Calculated properties

We ran r²SCAN ΔSCF on r²SCAN+rVV10 geometries on a surface Ir atom (bonded to 9 Ir, and to N of the adsorbate; 1.1 Å below the adsorbate-free surface's top heavy atom) beside reacted SiH3(NEt2) (split into C4H11NSi (on Ir and O), OH (with O from the slab, with no bond to the surface) and H (on Ir)) on (2×2)-O_fcc/Ir(111) at θ_O = 0.25 (at a coverage of 0.98/nm²) (remark: its lab check passed, but had no case like this; other products may be lower) and found that its BE(Ir 4f7/2) relative to the Fermi edge with single-line experimental calibration is 60.71 eV, its Ir 4f7/2 core-level shift with respect to the substrate line is -0.10 eV, its ΔBE_initial(Ir 4f7/2) vs. substrate peak is -0.15 eV and its ΔBE_final(Ir 4f7/2) vs. substrate peak is 0.05 eV.

We ran r²SCAN+rVV10 on Be and Ge co-doped wurtzite GaN (8.33% and 8.33% of cation sites, respectively) (σ = 0, Ga40Be4Ge4N48 SQS (one configuration), homogeneous P reversal, wurtzite → h-BN-like → inverted wurtzite) (remark: not checked against measurements) and found that its ferroelectric switching barrier is 453.5 meV per formula unit, its reaction energy of polarization switching, E_final − E_initial, without dopant rearrangement is -0.9 meV per formula unit and its spontaneous polarisation along c, taken as half the switched charge is 136.7 μC/cm².

When the reaction O-SiMe3* + Ti(OiPr)4 → O-Ti(OiPr)3* + SiMe3(OiPr) (inhibitor's displacement; following O-H* + SiMe3(NMe2) → O-SiMe3* + HNMe2; the grafted Si is bonded to one O of the surface) on α-cristobalite SiO2(101) with 4.9 single silanols per nm² (1.63 nm² cell) is calculated with r²SCAN+rVV10, the TS distance between the Ti and O atoms that become bonded is 3.39 angstrom, the TS distance between the Si and O atoms that become bonded is 1.78 angstrom, the TS bond length of the Si–O bond that is cleaved is 2.36 angstrom, the TS bond length of the Ti–O bond that is cleaved is 2.00 angstrom and the lower bound on the imaginary frequency of the transition state is 92 1/cm.

We ran ωB97M-V/SMD//B3LYP-D4 on aqueous Ge-O scission with H3PO4 as the etching species (Ge(OH)3-OSiH3 cluster for SiGe oxide) (1 further explicit water, etchant at 1 mol/L, associative path) (remark: this method missed its lab check) and found that its Gibbs energy ΔG of the post-reactive complex relative to the reactants at infinite separation (25 °C) is 18.1 kJ/mol.

When an O atom (bonded to 1 In, 2 Ga and 1 Zn; 2.58 Å from the defect) at an O vacancy with one H 2.6 Å away (charge -1; as H on metal; the missing O was bonded to 1 In, 1 Ga and 1 Zn; the metals nearest to the vacant site are In at 1.5 Å, Ga at 1.6 Å, Ga at 2.6 Å, Ga at 3.5 Å and Ga at 3.6 Å) in InGaZnO4 with an amorphous structure is calculated with DFT (r2SCAN) (remark: not checked against measurements; a learned potential made the glass; the structure isn't a minimum in HSE06; metals trap two of the electrons, and in HSE06 such forms are almost never as stable as charge +1; without the cell's charged background, about 0.2 eV higher per unit of positive charge; with the core hole its sign may differ), the O 1s binding energy shift without final-state effects, relative to the O average in the defect-free film is -0.28 eV and the defect-induced initial-state shift in the O 1s binding energy of the same atom is -0.21 eV.

We ran HSE06 ΔSCF on r²SCAN+rVV10 geometries on a Cl atom (bonded to Hf, and to Al of the surface; one of 3 alike) of intact adsorbed HfCl4 on clean α-Al2O3(1-102) (at a coverage of 0.82/nm²) (remark: not checked against measurements) and found that its EB(Cl 2p3/2) − EB(Cl 2p3/2, Cl bonded to Hf in HfCl4 gas) is -1.80 eV.

We ran HSE06 ΔSCF on an O atom (bonded to 1 H at 0.99 Å and 2 Al at 1.86 to 1.87 Å; bonded to the added H; 1.3 Å into the amorphous Al2O3 from the interface at the N face (000-1) of GaN) at interstitial H (charge +1; 2.1 Å into the amorphous Al2O3 from the interface at the N face (000-1) of GaN) in a stack of Al2O3 on GaN(0001) (remark: atoms' shifts narrowly missed their lab check; one small model of the interface; the glass has partly ordered; includes a wider rearrangement of the stack) and found that its O 1s CLS vs. the same atom with the defect absent is 2.08 eV.

We ran DFT (r2SCAN) on an O atom (bonded to 4 Zn; 2.80 Å from the defect) at interstitial H (charge +1; as a hydroxyl; nearest metals Zn at 2.4 Å, Zn at 2.5 Å, Zn at 2.6 Å, Zn at 2.8 Å and Zn at 2.8 Å) in Ga-Zn-O in the amorphous phase (Ga:Zn at. ratio 1:5) (remark: such values missed their lab check; a learned potential made the glass) and found that its ¹⁷O quadrupole coupling constant (C_Q) is 2.03 MHz and its quadrupolar asymmetry is 0.83.

We ran LC-ωPBE-D3(BJ)/SMD//B3LYP-D4 on the aqueous-phase HF attack that cleaves the Ti–O bond of the Ti-silicate model cluster Ti(OSiH3)2(OH)-OSiH3 (with 3 extra explicit water molecules and 1 M etchant, route where the new group first attaches to the metal) (remark: this method missed its lab check; the change with temperature is unreliable; the metal has fewer neighbors than in many solids, so may react far more easily than its film; the metal may hold too few waters; ωB97M-V's barriers on metals are below measured ones; forms with a further bridge, which can be much lower, were left out) and found that its log10 of the reaction rate per bond in 1/s from the Eyring equation at 80 °C with 1 M etchant is 5.3.

We ran LC-ωPBE-D3(BJ)/SMD//B3LYP-D4 on the reaction of aqueous OH⁻ with Si(SiH3)3-F (a cluster model of Si after halogen etching) that breaks the Si-F bond (with 6 extra explicit water molecules and 1 M etchant, via an associative route) (remark: this method missed its lab check) and found that its largest free energy barrier at 25 °C measured from the reactants or any preceding minimum is 8.1 kJ/mol and its log10 of the reaction rate per bond in 1/s from the Eyring equation at 25 °C with 1 M etchant is 11.4.

When Se(O) in monoclinic Ga2O3 (on O bonded to 3 Ga at 1.91 Å on average, magnetization 1 μB per cell at charge +3 and 0 μB per cell at charge +2) is calculated with HISS (remark: one charge is never the lowest (negative U); such barriers missed their lab check, and real ones can be far lower), the classical activation energy for electron capture at charge +3, from the CC diagram is 1.36 eV and the activation barrier for capture of an electron at charge +3, Marcus model is 1.70 eV.

We ran r²SCAN+rVV10//rev-vdW-DF2 on the reaction Ru(hfac)2(CO)2* → Ru(CF3C(O)CC(CF3)O)(hfac)(CO)2* + H* on Ru(0001) precovered with 5.0 H per nm² (1.59 nm² cell, hfac: hexafluoroacetylacetonate) (remark: the same calculation in rev-vdW-DF2 missed its lab check on clean surfaces' barriers; the search may have missed a lower arrangement of the layer; any barrier to entering the layer is left out) and found that its apparent activation energy relative to the gas-phase reactant is -3.25 eV.

When substitutional Cl at the O site in a-InGaZnO with In:Ga:Zn = 2:3:1 (average over sites) is calculated with hybrid DFT (HSE06) (remark: a learned potential made the glass; not checked against measurements; a lower hop is often missed; one hop doesn't show how mobile it is; the sites that gave a value needn't be typical), the lowest single-jump migration energy of Cl (charge +1) is 1.26 eV.

When Co on Al's site in wurtzite AlN in P63mc (net spin 4 μB at charge 0 and 3 μB at charge -1) is calculated with HSE06 + one-dimensional multiphonon theory (remark: from an extrapolated curve; other routes probably dominate; depends on where the coupling is taken; such values missed their lab check badly, and real capture can be far faster), the σp(T = 300 K) for direct multiphonon capture of a hole at a defect of charge -1 is 8.4e-21 cm², the σp(T = 150 K) for direct multiphonon capture of a hole at a defect of charge -1 is 1.1e-20 cm², the σp(T = 450 K) for direct multiphonon capture of a hole at a defect of charge -1 is 1.3e-20 cm², the Cp (300 K, direct multiphonon capture, defect charge q = -1 before capture) is 7.8e-14 cm³/s and the Ea of the hole-capture cross-section σp(T) around 300 K (initial charge state q = -1) is 0.01 eV.

We ran RPBE//r²SCAN+rVV10 on the reaction N-H* + SiHMe(OEt)2 → N-SiHMe(OEt)* + EtOH (first ligand exchange) on (0001) surface of β-Si3N4 covered with NH2 (6.0 nm⁻²) and NH (6.0 nm⁻²) (simulation cell of area 1.50 nm²) (remark: not checked against measurements) and found that its pre-reaction adsorption energy (negative = energetically favorable) is 0.29 eV, its ΔE_rxn (separated reactants → separated products) is 0.56 eV, its energy of the separated products relative to the separated reactants for the best site identified is 0.51 eV, its energy of reaction with all products still adsorbed, relative to the isolated reactants is 1.21 eV and its gaseous product desorption energy is -0.65 eV.

We ran rev-vdW-DF2 on subsurface interstitial S in the ferromagnetic Co(0001) slab (S coverage of 2.1 atoms/nm², most favorable site 2.15 to 4.3 Å beneath the surface) (remark: metastable, as a structure with a displaced host atom lies lower) and found that its vibrational wavenumber of S in the frozen host (lowest of its three modes) is 314 1/cm, its second lowest of the three S normal-mode frequencies in a rigid host is 395 1/cm and its highest of the three vibrational frequencies of S (host atoms fixed) is 488 1/cm.

We ran LAK on r²SCAN geometries on Mg-substituted AlP (F-43m, 3.12% Mg occupancy on the Al site, 7.6×10²⁰ cm⁻³) (neutral dopants in a periodic supercell, undoped r2SCAN lattice parameters, without SOC) (remark: the same calculation in HSE06 missed its lab check) and found that its calculated doped-minus-undoped band gap difference using the host-like band edges is -0.041 eV.

When the product complex of the gas-phase reaction Ti(N(CH3)2)4 + Si(NH2)4 → Ti(N(CH3)2)3(NH2) + Si(NH2)3(N(CH3)2) (singlet; second reactant: a molecular model of an amino group; surface modeled: silicon nitride) is calculated with r²SCAN-D4//ωB97X-D3(BJ) (remark: not checked against measurements), the H_rel (298 K, separated reactants as zero) is -15.9 kJ/mol.

We ran rev-vdW-DF2 on pentane-2,4-dionate on the Rh(100) surface (1.82 nm² cell, acac: acetylacetonate) (remark: not checked against measurements) and found that its average formation energy ΔE_form per adsorbed species at 3.9 adsorbates/nm², with gaseous CH4, H2O and H2 as references is 4.57 eV, its average formation energy ΔE_form per adsorbed species at 4.4 adsorbates/nm², with gaseous CH4, H2O and H2 as references is 4.87 eV and its average formation energy ΔE_form per adsorbed species at 5.0 adsorbates/nm², with gaseous CH4, H2O and H2 as references is 5.08 eV.

We ran RPBE on S diffusion along the Σ11 (332)[1-10] symmetric tilt grain boundary in fcc Cu (remark: the same calculation in r2SCAN missed its lab check) and found that its activation energy for migration of the S–vacancy pair on Cu sites along [1-10] is 0.73 eV, its activation energy for migration of the S–vacancy pair on Cu sites along [11-3] is 0.89 eV, its S interstitial/interstitialcy migration energy, [1-10] direction is 0.53 eV and its S interstitial/interstitialcy migration energy, [11-3] direction is 1.45 eV.

We ran RPBE ΔSCF on r²SCAN+rVV10 geometries on a surface Ta atom (bonded to H and 10 Ta; level with the adsorbate-free surface's top heavy atom; one of 3 alike) beside reacted AsH3 (split into As (on Ta) and 3 × H (on Ta)) on clean Ta(110) surface (at a coverage of 0.81/nm²) (remark: its lab check passed, but had no case like this; other products may be lower) and found that its BE(Ta 4f7/2) relative to the Fermi edge with single-line experimental calibration is 21.84 eV and its Ta 4f7/2 core-level shift with respect to the substrate line is 0.27 eV.

We ran LAK on r²SCAN geometries on an O atom (bonded to 1 Ga and 2 Zn; 2.88 Å from the defect) at an O vacancy (charge 0; the missing O was bonded to 1 Ga and 3 Zn; nearest metals Zn at 1.4 Å, Ga at 1.7 Å, Zn at 2.5 Å, Zn at 2.7 Å and Zn at 2.8 Å) in amorphous Ga-Zn oxide (Ga:Zn = 1:2) (remark: such values missed their lab check; a learned potential made the glass) and found that its ¹⁷O quadrupole coupling constant (C_Q) is 5.08 MHz.

We ran r²SCAN with semicore states on an O atom (bonded to 3 In and 1 Zn at 2.05 to 2.31 Å) in In-Zn-O in the amorphous phase (In:Zn at. ratio 1:1) (sample 7, generated by quenching, no defect introduced) (remark: such values missed their lab check; a learned potential made the glass) and found that its ¹⁷O quadrupole coupling constant (C_Q) is -1.94 MHz.

We ran B2GP-PLYP-D3(BJ)//ωB97X-D3(BJ) on the gas-phase dissociative ionization e⁻ + TiCl3(SMe) → TiCl3 + SMe⁺ (rearranged) + 2 e⁻ (remark: not checked against measurements) and found that its 0 K thermochemical threshold energy is 10.85 eV.

We ran r²SCAN+rVV10 on an MFM capacitor at V = 0 (film: Pca21 Hf0.5Zr0.5O2 (001), both electrodes: IrO2 (100) with O termination) (8 cation planes thick, ordered alloy, rutile IrO2 strained to fit the film, abrupt single-domain model, polarization counted from cubic fluorite, with 1/2 O added and 1/2 H added for each outermost cation at its top interface, polarized away from the top interface, at the interface that the polarization points away from) (remark: not checked against measurements; the film reconstructed here) and found that its d_int (last cation plane of the film to first plane of the electrode) is 2.17 angstrom, its corrugation of the electrode plane nearest the film is 0.33 angstrom, its net charge of the nearer electrode half by Bader partitioning, normalised to interface area is 0.29 e/nm², its avg. Bader charge, outermost film H is 0.65 e, its avg. Bader charge, outermost film O is -1.05 e and its maximum H–cation rumpling at the film's termination (positive for H outward) is 2.05 angstrom.

When a free-standing 1.17 nm thick (001) film of TaAs in I41md (8 atomic layers, unlike faces with the top one Ta-terminated, with 8.4 O atoms/nm² adsorbed in an ordered layer on the top face, 300 K, current along the more conductive in-plane <100> axis) is calculated with RPBE on rescaled r²SCAN geometries (remark: not checked against measurements), the ballistic-limit G/W (chemical potential shift Δμ = -0.2 eV) is 6.45 G₀/nm, the ballistic-limit G/W (chemical potential shift Δμ = -0.1 eV) is 5.48 G₀/nm, the ballistic-limit G/W (chemical potential shift Δμ = +0.1 eV) is 3.78 G₀/nm and the ballistic-limit G/W (chemical potential shift Δμ = +0.2 eV) is 3.58 G₀/nm.

We ran HSE06 ΔSCF on r²SCAN+rVV10 geometries on a C atom (in C10H24N3W; bonded to 3 H and C; 4.8 Å above the adsorbate-free surface's top heavy atom; one of 3 alike) of the adsorbed product of the step O-H* + W(NtBu)2(NMe2)2 → O-W(NtBu)2(NMe2)* + HNMe2 on monoclinic HfO2(-111) hydroxylated to 2.3 bridged and 2.3 terminal OH groups/nm² (at a coverage of 0.76/nm²) (remark: its lab check passed, but had no case like this; the product may have lower forms) and found that its C 1s core-level binding energy (CLBE, from the surface's pre-adsorption vacuum level, aligned to one measured peak) is 290.06 eV.

We ran RPBE//r²SCAN+rVV10 on the reaction N(g) → N(surface) on N adsorbed on clean Al(100), coverage 12.6 nm⁻² (cell area 1.27 nm²) (remark: r2SCAN+rVV10 missed its lab check; a rebuilt layer, which a real surface needn't reach) and found that its average reaction energy from zero to this coverage is -6.68 eV.

When subsurface interstitial N under the Si-terminated TaSi2(10-12) surface (the most weakly bound atom of an adsorbed layer of 4.9 N atoms/nm² (5 per cell), with the others left on the surface, most stable site up to 2.15 Å deep) is calculated with rev-vdW-DF2, the Δr_max of the host atoms (due to all N in the cell) is 1.32 angstrom and the energy needed to deform the host lattice to accommodate all N atoms in the cell is 4.06 eV.

We ran harmonic transition-state theory on RPBE//rev-vdW-DF2 on the dissociation of adsorbed Al(CH3)2Cl into adsorbed Al(CH3)2 and Cl on Al/Rh-terminated RhAl(110) at a preadsorbed Rh coverage of 15.8 nm⁻² (A = 1.01 nm²) (remark: may be too fast, as any rise to the separated fragments isn't counted) and found that its log10 of the reaction probability per incident gas molecule at 300 °C is 0.0.

When the reaction Si-H* + AlMe3 → Si-AlMe2* + CH4 (ligand exchange on a hydrogen-ended surface) on H-terminated Si(110) (one H per surface Si atom) (simulation cell of area 1.25 nm²) is calculated with r²SCAN+rVV10 (remark: not checked against measurements), the ΔE‡ relative to the adsorbed reactants is 1.06 eV, the E(TS) − E(separated reactants) is 0.60 eV, the reverse activation energy relative to the adsorbed products is 1.40 eV and the overall activation energy (maximum energy increase from any state to any later state, including desorption) is 1.06 eV.

When an O atom (bonded to 4 In; 2.93 Å from the defect) at an O vacancy with one H 2.1 Å away (charge -1; as H on metal; the missing O was bonded to 3 In; the metals nearest to the vacant site are In at 1.7 Å, In at 1.8 Å, In at 2.2 Å, In at 3.6 Å and In at 3.9 Å) in In-Zn-O in the amorphous phase (In:Zn at. ratio 5:1) is calculated with DFT (r2SCAN) (remark: not checked against measurements; a learned potential made the glass; the structure isn't a minimum in HSE06; metals trap two of the electrons, and in HSE06 such forms are almost never as stable as charge +1; without the cell's charged background, about 0.2 eV higher per unit of positive charge; with the core hole its sign may differ), the O 1s binding energy shift without final-state effects, relative to the O average in the defect-free film is -0.19 eV and the defect-induced initial-state shift in the O 1s binding energy of the same atom is -0.10 eV.